First-principles data

With r²SCAN, we obtain for a neutral Si antisite on the Mn site in AlMnSi (space group Pnma) (24-atom host supercell) a mean outward shift of the defect site's first shell of neighbours of 0.046 Å and a largest shift of a host atom of 0.153 Å. Calculations on a neutral Si vacancy (site 4 of 6) in SnGe9Si6 (space group R3m) (48-atom cell) with r²SCAN (remark: doubtful: a label or description may not fit the structure that was computed) yield a mean outward shift of the defect site's first shell of neighbours of -0.574 Å and a largest shift of a host atom of 2.061 Å. With r²SCAN, we obtain for a neutral Ge vacancy (site 8 of 10) in Sn5Ge10Si (space group P3m1) (48-atom cell) a mean outward shift of the defect site's first shell of neighbours of -0.377 Å and a largest shift of a host atom of 0.421 Å. With r²SCAN, we obtain for a neutral missing Cu atom in Cu₂ScSi₂ (space group I4/mmm) (25-atom host supercell) a mean outward shift of the defect site's first shell of neighbours of -0.148 Å and a largest shift of a host atom of 0.153 Å.